Task: estimate the hybrid DFT (HSE06) result for the Niᵢ defect in diamond-cubic germanium in Fd3̄m.
Answer: distance from the Ni atom to its nearest neighbour, Ge (charge +1) 2.40 Å